## CdK2Cl4 (C2/m, No. 12)
CAM-B3LYP results
computed widest band gap in the vicinity of the Fermi level: 8.091 eV
computed HOMO-LUMO energy gap ΔEHL: 8.091 eV

## beta-TiAl2O5 (Cmcm, No. 63), W substitutional on Ti, 1 of 6 replaced
DFT-HSE06 results
computed widest band gap in the vicinity of the Fermi level: 3.280 eV
computed HOMO-LUMO energy gap ΔEHL: 1.431 eV
cell spin magnetic moment: 2 μB

## Pb7S5SeTe (Cm, No. 8), neutral S monovacancy (site 3 of 5), 42-atom supercell
SCAN0 results
computed widest band gap in the vicinity of the Fermi level: 1.338 eV
computed HOMO-LUMO energy gap ΔEHL: 1.338 eV

## Ba4OBr6 (P63mc), Cs substituting for Ba (10-fold site), 1 in 16
DD-r²SCANH results
remark: doubtful
computed widest band gap in the vicinity of the Fermi level: 3.940 eV

## KNaTa2O6 (Amm2), neutral Na vacancy, 40-atom cell
DFT-HSE06 results
computed widest band gap in the vicinity of the Fermi level: 3.618 eV
computed HOMO-LUMO energy gap ΔEHL: 0.000 eV

## beta-Y2Si2O7 (C2/m, No. 12), Ru substitutional on Si, 10% Ru substitution
TPSS results
remark: doubtful
computed widest band gap in the vicinity of the Fermi level: 2.053 eV

## Zn5MgS3Se3 (Cm, No. 8), Al substitutional on Zn (site 4 of 5), 1 of 15 replaced
DFT-r2SCAN results
computed widest band gap in the vicinity of the Fermi level: 2.421 eV
computed HOMO-LUMO energy gap ΔEHL: 0.000 eV

## GeSe (Cm, No. 8), neutral Se monovacancy (4-fold site), 30-atom supercell
DFT-HSE06 results
computed widest band gap in the vicinity of the Fermi level: 0.813 eV
computed HOMO-LUMO energy gap ΔEHL: 0.813 eV
measured: undoped GeSe (orthorhombic distorted rocksalt, Pnma): band gap 1.1 eV

## CaV2O5 (P21/m)
PBE0-1/3 results
remark: doubtful
computed widest band gap in the vicinity of the Fermi level: 5.373 eV

## half-Heusler ZrPdGe (F-43m), Sc substituting for Zr, 1 in 8
DFT-HSE06 results
computed widest band gap in the vicinity of the Fermi level: 0.793 eV
computed HOMO-LUMO energy gap ΔEHL: 0.000 eV

## AuLa2LiO2Te2 (P-4m2, No. 115), neutral La-on-Au antisite defect, 32-atom supercell
DD-r²SCANH results
remark: doubtful
computed widest band gap in the vicinity of the Fermi level: 1.040 eV

## ScGa4AlN6 (P3m1), neutral Sc-on-Ga antisite (site 1 of 4), 36-atom cell
DFT-r2SCAN results
computed widest band gap in the vicinity of the Fermi level: 2.925 eV
computed HOMO-LUMO energy gap ΔEHL: 2.925 eV

## VSrO3 (P2_1/m, No. 11)
HSEsol results
remark: doubtful
computed widest band gap in the vicinity of the Fermi level: 2.390 eV

## ZrMg2O4 (C2/m, No. 12), neutral O monovacancy (next to 2 Mg and 2 Zr), 42-atom supercell
LAK results
computed widest band gap in the vicinity of the Fermi level: 2.416 eV
computed HOMO-LUMO energy gap ΔEHL: 1.838 eV

## Rb5CuSb2 (R-3m)
DFT-HSE06 results
computed widest band gap in the vicinity of the Fermi level: 1.219 eV
computed HOMO-LUMO energy gap ΔEHL: 1.219 eV

## Hg6BeTe7 (R3, No. 146), neutral interstitial Be, 28-atom supercell
DFT-HSE06 results
computed widest band gap in the vicinity of the Fermi level: 0.383 eV
computed HOMO-LUMO energy gap ΔEHL: 0.383 eV